crystal & space group & system & method & remark & result \\
\hline
Si3CSn2 & Imm2 & - & r2SCAN meta-GGA & - & density of states within about 0.4 eV of the Fermi level 0.149 states/eV per atom \\
L12 PtCu₃ & - & Ag_Cu, substitution level 1/24 & vdW-DF & - & density of states within about 0.4 eV of the Fermi level 0.362 states/eV per atom \\
Ni3Ag3Sn2 & P-4m2 & Fe substituting for Ni (site 2 of 3), 8.33% Fe & WC & - & density of states within about 0.4 eV of the Fermi level 0.573 states/eV per atom; spin polarisation near the Fermi level -8.13 %; net spin moment of the cell 2.619 μB; largest spin moment on one atom 2.562 μB \\
NbZrHf₂Pb₄O₁₂ & I4/mmm & - & TPSS & doubtful & density of states within about 0.4 eV of the Fermi level 0.198 states/eV per atom \\
Pt₅Ni₃GeSi₇ & Pm & - & DFT (PBEsol) & - & density of states within about 0.4 eV of the Fermi level 0.298 states/eV per atom \\
NbTi3O8 & Pmm2 & neutral O vacancy (site 5 of 6), 24-atom cell & DFT-LDA & - & density of states within about 0.4 eV of the Fermi level 0.436 states/eV per atom \\
Ta₂Ti₂Si₃Ge & Pm & - & r2SCAN meta-GGA & - & density of states within about 0.4 eV of the Fermi level 0.522 states/eV per atom \\
ZnCuMg & Imma & Cd_Mg, 25% Cd-doped & AM05 & - & density of states within about 0.4 eV of the Fermi level 0.220 states/eV per atom \\